First-principles data

When n-type conduction in Ba$_2$PdF$_6$ (Cmce) is calculated with HSE06 + spin-orbit coupling (remark: The electrons are so heavy that they may hop rather than move in bands, which the calculation assumes), the Seebeck coefficient S at T = 300 K and doping concentration 1e+18 cm⁻³ is -790 μV K⁻¹, the Seebeck coefficient S at T = 300 K and doping concentration 1e+19 cm⁻³ is -592 μV K⁻¹, the Seebeck coefficient S at T = 300 K and doping concentration 1e+20 cm⁻³ is -393 μV K⁻¹ and the Seebeck coefficient S at T = 300 K and doping concentration 1e+21 cm⁻³ is -191 μV K⁻¹. We ran HSE06 + spin-orbit coupling on n-type conduction in Sr$_3$Ga$_3$TaSi$_2$O$_{14}$ (P321) and found that its Seebeck coefficient S at T = 300 K and doping concentration 1e+18 cm⁻³ is -443 μV K⁻¹, its Seebeck coefficient S at T = 300 K and doping concentration 1e+19 cm⁻³ is -250 μV K⁻¹, its Seebeck coefficient S at T = 300 K and doping concentration 1e+20 cm⁻³ is -96 μV K⁻¹ and its Seebeck coefficient S at T = 300 K and doping concentration 1e+21 cm⁻³ is -36 μV K⁻¹. We ran r²SCAN + spin-orbit coupling on holes in PrCuSn (P63/mmc) (remark: The undoped crystal's own electrons and holes change the coefficient by 10 μV/K or more up to 10²¹ per cm³ at 300 K, up to 10²¹ at 600 K and up to 10²¹ at 900 K, and the second set's often at heavier doping and lower temperature too. Those values, of which some even have their sign reversed, hang on the overlap, and on giving electrons and holes the same relaxation time. r2SCAN can close a real gap. In the DFT code and without spin-orbit coupling, HSE06 gives these bands no gap) and found that its Seebeck coefficient S at T = 300 K and doping concentration 1e+18 cm⁻³ is -6 μV K⁻¹, its Seebeck coefficient S at T = 300 K and doping concentration 1e+19 cm⁻³ is -6 μV K⁻¹, its Seebeck coefficient S at T = 300 K and doping concentration 1e+20 cm⁻³ is -6 μV K⁻¹ and its Seebeck coefficient S at T = 300 K and doping concentration 1e+21 cm⁻³ is -6 μV K⁻¹. When electrons in half-Heusler LuNiBi (F-43m) is calculated with r²SCAN + spin-orbit coupling (remark: The undoped crystal's own electrons and holes change the coefficient by 10 μV/K or more up to 10¹⁹ per cm³ at 300 K, up to 10²⁰ at 600 K and up to 10²⁰ at 900 K, and the second set's often at heavier doping and lower temperature too. Those values hang on the gap, and on giving electrons and holes the same relaxation time. HSE06 gives these bands a gap of 0.09 eV), the Seebeck coefficient S at T = 300 K and doping concentration 1e+18 cm⁻³ is -60 μV K⁻¹, the Seebeck coefficient S at T = 300 K and doping concentration 1e+19 cm⁻³ is -342 μV K⁻¹, the Seebeck coefficient S at T = 300 K and doping concentration 1e+20 cm⁻³ is -214 μV K⁻¹ and the Seebeck coefficient S at T = 300 K and doping concentration 1e+21 cm⁻³ is -57 μV K⁻¹. We ran r²SCAN + spin-orbit coupling on p-type conduction in Bi2Te3-type In$_2$Te$_3$ (R$\bar{3}$m) (remark: The undoped crystal's own electrons and holes change the coefficient by 10 μV/K or more up to 10²¹ per cm³ at 300 K, up to 10²¹ at 600 K and up to 10²¹ at 900 K, and the second set's often at heavier doping and lower temperature too. Those values hang on the overlap, and on giving electrons and holes the same relaxation time. r2SCAN can close a real gap. HSE06 gives these bands no gap) and found that its Seebeck coefficient S at T = 300 K and doping concentration 1e+18 cm⁻³ is 4 μV K⁻¹, its Seebeck coefficient S at T = 300 K and doping concentration 1e+19 cm⁻³ is 4 μV K⁻¹, its Seebeck coefficient S at T = 300 K and doping concentration 1e+20 cm⁻³ is 4 μV K⁻¹ and its Seebeck coefficient S at T = 300 K and doping concentration 1e+21 cm⁻³ is 2 μV K⁻¹. We ran r²SCAN + spin-orbit coupling on p-type conduction in CaP (P$\bar{6}$2m) (remark: The undoped crystal's own electrons and holes change the coefficient by 10 μV/K or more up to 10¹⁸ per cm³ at 600 K and up to 10¹⁹ at 900 K, and the second set's often at heavier doping and lower temperature too. Those values, of which some even have their sign reversed, hang on the gap, and on giving electrons and holes the same relaxation time. r2SCAN usually makes a gap too narrow. HSE06 gives these bands a gap of 0.97 eV) and found that its Seebeck coefficient S at T = 300 K and doping concentration 1e+18 cm⁻³ is 458 μV K⁻¹, its Seebeck coefficient S at T = 300 K and doping concentration 1e+19 cm⁻³ is 267 μV K⁻¹, its Seebeck coefficient S at T = 300 K and doping concentration 1e+20 cm⁻³ is 109 μV K⁻¹ and its Seebeck coefficient S at T = 300 K and doping concentration 1e+21 cm⁻³ is 29 μV K⁻¹. We ran HSE06 + spin-orbit coupling on n-type conduction in reedmergnerite (NaSi$_3$BO$_8$) and found that its Seebeck coefficient S at T = 300 K and doping concentration 1e+18 cm⁻³ is -406 μV K⁻¹, its Seebeck coefficient S at T = 300 K and doping concentration 1e+19 cm⁻³ is -215 μV K⁻¹ and its Seebeck coefficient S at T = 300 K and doping concentration 1e+20 cm⁻³ is -70 μV K⁻¹. When p-type conduction in NaCaSiO$_3$(OH) (P2$_1$) is calculated with HSE06 + spin-orbit coupling (remark: The holes are so heavy that they may hop rather than move in bands, which the calculation assumes), the Seebeck coefficient S at T = 300 K and doping concentration 1e+18 cm⁻³ is 754 μV K⁻¹, the Seebeck coefficient S at T = 300 K and doping concentration 1e+19 cm⁻³ is 556 μV K⁻¹, the Seebeck coefficient S at T = 300 K and doping concentration 1e+20 cm⁻³ is 358 μV K⁻¹ and the Seebeck coefficient S at T = 300 K and doping concentration 1e+21 cm⁻³ is 167 μV K⁻¹. We ran HSE06 + spin-orbit coupling on p-type conduction in BaMgSiO$_4$ (P6$_3$) (remark: The holes are so heavy that they may hop rather than move in bands, which the calculation assumes) and found that its Seebeck coefficient S at T = 300 K and doping concentration 1e+18 cm⁻³ is 769 μV K⁻¹, its Seebeck coefficient S at T = 300 K and doping concentration 1e+19 cm⁻³ is 570 μV K⁻¹, its Seebeck coefficient S at T = 300 K and doping concentration 1e+20 cm⁻³ is 372 μV K⁻¹ and its Seebeck coefficient S at T = 300 K and doping concentration 1e+21 cm⁻³ is 175 μV K⁻¹. We ran r²SCAN + spin-orbit coupling on holes in CaHPO4 (P1) (remark: The holes are so heavy that they may hop rather than move in bands, which the calculation assumes) and found that its Seebeck coefficient S at T = 300 K and doping concentration 1e+18 cm⁻³ is 751 μV K⁻¹, its Seebeck coefficient S at T = 300 K and doping concentration 1e+19 cm⁻³ is 553 μV K⁻¹, its Seebeck coefficient S at T = 300 K and doping concentration 1e+20 cm⁻³ is 354 μV K⁻¹ and its Seebeck coefficient S at T = 300 K and doping concentration 1e+21 cm⁻³ is 148 μV K⁻¹. We ran HSE06 + spin-orbit coupling on p-type conduction in α-UO$_2$(OH)$_2$ and found that its Seebeck coefficient S at T = 300 K and doping concentration 1e+18 cm⁻³ is 565 μV K⁻¹, its Seebeck coefficient S at T = 300 K and doping concentration 1e+19 cm⁻³ is 368 μV K⁻¹, its Seebeck coefficient S at T = 300 K and doping concentration 1e+20 cm⁻³ is 183 μV K⁻¹ and its Seebeck coefficient S at T = 300 K and doping concentration 1e+21 cm⁻³ is 71 μV K⁻¹. We ran HSE06 + spin-orbit coupling on n-type conduction in α-Zr$_2$O(PO$_4$)$_2$ and found that its Seebeck coefficient S at T = 300 K and doping concentration 1e+18 cm⁻³ is -640 μV K⁻¹, its Seebeck coefficient S at T = 300 K and doping concentration 1e+19 cm⁻³ is -441 μV K⁻¹, its Seebeck coefficient S at T = 300 K and doping concentration 1e+20 cm⁻³ is -244 μV K⁻¹ and its Seebeck coefficient S at T = 300 K and doping concentration 1e+21 cm⁻³ is -60 μV K⁻¹. When n-type conduction in K$_2$NaYF$_6$ (Fm$\bar{3}$m) is calculated with HSE06 + spin-orbit coupling, the Seebeck coefficient S at T = 300 K and doping concentration 1e+18 cm⁻³ is -419 μV K⁻¹, the Seebeck coefficient S at T = 300 K and doping concentration 1e+19 cm⁻³ is -227 μV K⁻¹ and the Seebeck coefficient S at T = 300 K and doping concentration 1e+20 cm⁻³ is -76 μV K⁻¹. When n-type conduction in beta-Ca$_3$N$_2$ is calculated with r²SCAN + spin-orbit coupling, the Seebeck coefficient S at T = 300 K and doping concentration 1e+18 cm⁻³ is -340 μV K⁻¹, the Seebeck coefficient S at T = 300 K and doping concentration 1e+19 cm⁻³ is -158 μV K⁻¹ and the Seebeck coefficient S at T = 300 K and doping concentration 1e+20 cm⁻³ is -45 μV K⁻¹. We ran r²SCAN + spin-orbit coupling on holes in ScInO3 (P63/mmc) and found that its Seebeck coefficient S at T = 300 K and doping concentration 1e+18 cm⁻³ is 766 μV K⁻¹, its Seebeck coefficient S at T = 300 K and doping concentration 1e+19 cm⁻³ is 568 μV K⁻¹, its Seebeck coefficient S at T = 300 K and doping concentration 1e+20 cm⁻³ is 371 μV K⁻¹ and its Seebeck coefficient S at T = 300 K and doping concentration 1e+21 cm⁻³ is 188 μV K⁻¹. We ran r²SCAN + spin-orbit coupling on conduction electrons in Rh3NdC (Pm-3m, no. 221) (remark: The undoped crystal's own electrons and holes change the coefficient by 10 μV/K or more up to 10²¹ per cm³ at 300 K, up to 10²¹ at 600 K and up to 10²¹ at 900 K, and the second set's often at heavier doping and lower temperature too. Those values hang on the overlap, and on giving electrons and holes the same relaxation time. r2SCAN can close a real gap. In the DFT code and without spin-orbit coupling, HSE06 gives these bands no gap) and found that its Seebeck coefficient S at T = 300 K and doping concentration 1e+18 cm⁻³ is -7 μV K⁻¹, its Seebeck coefficient S at T = 300 K and doping concentration 1e+19 cm⁻³ is -7 μV K⁻¹, its Seebeck coefficient S at T = 300 K and doping concentration 1e+20 cm⁻³ is -7 μV K⁻¹ and its Seebeck coefficient S at T = 300 K and doping concentration 1e+21 cm⁻³ is -7 μV K⁻¹. We ran HSE06 + spin-orbit coupling on free holes in stannite-type Cu2GeS4Zn and found that its Seebeck coefficient S at T = 300 K and doping concentration 1e+18 cm⁻³ is 537 μV K⁻¹, its Seebeck coefficient S at T = 300 K and doping concentration 1e+19 cm⁻³ is 341 μV K⁻¹, its Seebeck coefficient S at T = 300 K and doping concentration 1e+20 cm⁻³ is 163 μV K⁻¹ and its Seebeck coefficient S at T = 300 K and doping concentration 1e+21 cm⁻³ is 63 μV K⁻¹. We ran HSE06 + spin-orbit coupling on holes in Rb2ScSi4O10F (I4/m) and found that its Seebeck coefficient S at T = 300 K and doping concentration 1e+18 cm⁻³ is 696 μV K⁻¹, its Seebeck coefficient S at T = 300 K and doping concentration 1e+19 cm⁻³ is 498 μV K⁻¹, its Seebeck coefficient S at T = 300 K and doping concentration 1e+20 cm⁻³ is 301 μV K⁻¹ and its Seebeck coefficient S at T = 300 K and doping concentration 1e+21 cm⁻³ is 115 μV K⁻¹. When p-type conduction in Zr$_3$Ni$_3$Sb$_4$ (I$\bar{4}$3d) is calculated with HSE06 + spin-orbit coupling, the Seebeck coefficient S at T = 300 K and doping concentration 1e+18 cm⁻³ is 622 μV K⁻¹, the Seebeck coefficient S at T = 300 K and doping concentration 1e+19 cm⁻³ is 424 μV K⁻¹, the Seebeck coefficient S at T = 300 K and doping concentration 1e+20 cm⁻³ is 234 μV K⁻¹ and the Seebeck coefficient S at T = 300 K and doping concentration 1e+21 cm⁻³ is 82 μV K⁻¹. We ran r²SCAN + spin-orbit coupling on holes in Bi3Mg2Sb3O14 (R-3m) and found that its Seebeck coefficient S at T = 300 K and doping concentration 1e+18 cm⁻³ is 732 μV K⁻¹, its Seebeck coefficient S at T = 300 K and doping concentration 1e+19 cm⁻³ is 534 μV K⁻¹, its Seebeck coefficient S at T = 300 K and doping concentration 1e+20 cm⁻³ is 336 μV K⁻¹ and its Seebeck coefficient S at T = 300 K and doping concentration 1e+21 cm⁻³ is 141 μV K⁻¹. When holes in TiSb2 (I4/mcm) is calculated with r²SCAN + spin-orbit coupling (remark: The undoped crystal's own electrons and holes change the coefficient by 10 μV/K or more up to 10²¹ per cm³ at 300 K, up to 10²¹ at 600 K and up to 10²¹ at 900 K, and the second set's often at heavier doping and lower temperature too. Those values, of which some even have their sign reversed, hang on the overlap, and on giving electrons and holes the same relaxation time. HSE06 gives these bands no gap), the Seebeck coefficient S at T = 300 K and doping concentration 1e+18 cm⁻³ is -21 μV K⁻¹, the Seebeck coefficient S at T = 300 K and doping concentration 1e+19 cm⁻³ is -21 μV K⁻¹, the Seebeck coefficient S at T = 300 K and doping concentration 1e+20 cm⁻³ is -19 μV K⁻¹ and the Seebeck coefficient S at T = 300 K and doping concentration 1e+21 cm⁻³ is 32 μV K⁻¹. We ran HSE06 + spin-orbit coupling on holes in Ba2HfO4 (Pbam) and found that its Seebeck coefficient S at T = 300 K and doping concentration 1e+18 cm⁻³ is 686 μV K⁻¹, its Seebeck coefficient S at T = 300 K and doping concentration 1e+19 cm⁻³ is 489 μV K⁻¹, its Seebeck coefficient S at T = 300 K and doping concentration 1e+20 cm⁻³ is 300 μV K⁻¹ and its Seebeck coefficient S at T = 300 K and doping concentration 1e+21 cm⁻³ is 138 μV K⁻¹. We ran r²SCAN + spin-orbit coupling on holes in Sr2BN2F (Pnma) and found that its Seebeck coefficient S at T = 300 K and doping concentration 1e+18 cm⁻³ is 542 μV K⁻¹, its Seebeck coefficient S at T = 300 K and doping concentration 1e+19 cm⁻³ is 345 μV K⁻¹, its Seebeck coefficient S at T = 300 K and doping concentration 1e+20 cm⁻³ is 162 μV K⁻¹ and its Seebeck coefficient S at T = 300 K and doping concentration 1e+21 cm⁻³ is 37 μV K⁻¹. We ran HSE06 + spin-orbit coupling on n-type conduction in Bi$_3$SbSe$_6$ (P2$_1$/m) and found that its Seebeck coefficient S at T = 300 K and doping concentration 1e+18 cm⁻³ is -433 μV K⁻¹, its Seebeck coefficient S at T = 300 K and doping concentration 1e+19 cm⁻³ is -244 μV K⁻¹, its Seebeck coefficient S at T = 300 K and doping concentration 1e+20 cm⁻³ is -96 μV K⁻¹ and its Seebeck coefficient S at T = 300 K and doping concentration 1e+21 cm⁻³ is -32 μV K⁻¹. We ran r²SCAN + spin-orbit coupling on n-type conduction in CdGeAsP (I2$_1$2$_1$2$_1$) (remark: The undoped crystal's own electrons and holes change the coefficient by 10 μV/K or more up to 10¹⁸ per cm³ at 900 K, and the second set's often at heavier doping and lower temperature too. Those values hang on the gap, and on giving electrons and holes the same relaxation time. r2SCAN usually makes a gap too narrow. HSE06 gives these bands a gap of 1.07 eV) and found that its Seebeck coefficient S at T = 300 K and doping concentration 1e+18 cm⁻³ is -153 μV K⁻¹ and its Seebeck coefficient S at T = 300 K and doping concentration 1e+19 cm⁻³ is -48 μV K⁻¹. We ran r²SCAN + spin-orbit coupling on n-type conduction in cubic Rb$_2$TeI$_6$ and found that its Seebeck coefficient S at T = 300 K and doping concentration 1e+18 cm⁻³ is -447 μV K⁻¹, its Seebeck coefficient S at T = 300 K and doping concentration 1e+19 cm⁻³ is -254 μV K⁻¹, its Seebeck coefficient S at T = 300 K and doping concentration 1e+20 cm⁻³ is -94 μV K⁻¹ and its Seebeck coefficient S at T = 300 K and doping concentration 1e+21 cm⁻³ is -21 μV K⁻¹. We ran r²SCAN + spin-orbit coupling on n-type conduction in ordered Sr$_{0.75}$Ca$_{0.25}$S (Cmmm) and found that its Seebeck coefficient S at T = 300 K and doping concentration 1e+18 cm⁻³ is -499 μV K⁻¹, its Seebeck coefficient S at T = 300 K and doping concentration 1e+19 cm⁻³ is -303 μV K⁻¹, its Seebeck coefficient S at T = 300 K and doping concentration 1e+20 cm⁻³ is -128 μV K⁻¹ and its Seebeck coefficient S at T = 300 K and doping concentration 1e+21 cm⁻³ is -33 μV K⁻¹. We ran r²SCAN + spin-orbit coupling on holes in SrCa3Te4 (Cmmm) and found that its Seebeck coefficient S at T = 300 K and doping concentration 1e+18 cm⁻³ is 451 μV K⁻¹, its Seebeck coefficient S at T = 300 K and doping concentration 1e+19 cm⁻³ is 258 μV K⁻¹, its Seebeck coefficient S at T = 300 K and doping concentration 1e+20 cm⁻³ is 96 μV K⁻¹ and its Seebeck coefficient S at T = 300 K and doping concentration 1e+21 cm⁻³ is 26 μV K⁻¹. When n-type conduction in CaTi2O4-type MgAl$_2$O$_4$ is calculated with r²SCAN + spin-orbit coupling, the Seebeck coefficient S at T = 300 K and doping concentration 1e+18 cm⁻³ is -370 μV K⁻¹, the Seebeck coefficient S at T = 300 K and doping concentration 1e+19 cm⁻³ is -183 μV K⁻¹ and the Seebeck coefficient S at T = 300 K and doping concentration 1e+20 cm⁻³ is -53 μV K⁻¹. We ran r²SCAN + spin-orbit coupling on holes in ErPtSb (F-43m) (remark: The undoped crystal's own electrons and holes change the coefficient by 10 μV/K or more up to 10¹⁸ per cm³ at 300 K, up to 10¹⁹ at 600 K and up to 10¹⁹ at 900 K, and the second set's often at heavier doping and lower temperature too. Those values hang on the gap, and on giving electrons and holes the same relaxation time. In the DFT code and without spin-orbit coupling, HSE06 gives these bands a gap of 0.67 eV) and found that its Seebeck coefficient S at T = 300 K and doping concentration 1e+18 cm⁻³ is 310 μV K⁻¹, its Seebeck coefficient S at T = 300 K and doping concentration 1e+19 cm⁻³ is 167 μV K⁻¹ and its Seebeck coefficient S at T = 300 K and doping concentration 1e+20 cm⁻³ is 56 μV K⁻¹. We ran r²SCAN + spin-orbit coupling on holes in KScH2As2O8 (C2/c) (remark: The holes are so heavy that they may hop rather than move in bands, which the calculation assumes) and found that its Seebeck coefficient S at T = 300 K and doping concentration 1e+18 cm⁻³ is 771 μV K⁻¹, its Seebeck coefficient S at T = 300 K and doping concentration 1e+19 cm⁻³ is 572 μV K⁻¹, its Seebeck coefficient S at T = 300 K and doping concentration 1e+20 cm⁻³ is 374 μV K⁻¹ and its Seebeck coefficient S at T = 300 K and doping concentration 1e+21 cm⁻³ is 179 μV K⁻¹. We ran HSE06 + spin-orbit coupling on n-type conduction in SiO$_2$ (Fd$\bar{3}$m) and found that its Seebeck coefficient S at T = 300 K and doping concentration 1e+18 cm⁻³ is -428 μV K⁻¹, its Seebeck coefficient S at T = 300 K and doping concentration 1e+19 cm⁻³ is -236 μV K⁻¹ and its Seebeck coefficient S at T = 300 K and doping concentration 1e+20 cm⁻³ is -81 μV K⁻¹.